Simulation summary

Tetrakis(dimethylamido)hafnium adsorbed on a full inhibitor layer of 1,2-ethanedithiol (bound by ethanedithiol → C2H5S2* + ½ H2; 3.4 per nm²), less one molecule per cell, on bare W(110) (1.48 nm² cell) was studied in r2SCAN+rVV10, where its nearest-neighbour distance from the molecule's H to surface W equals 2.89 Å, its precursor Hf height above the top non-hydrogen atom of the undisturbed layer equals 2.5 Å and its Q_Bader(adsorbate) equals -0.05 e.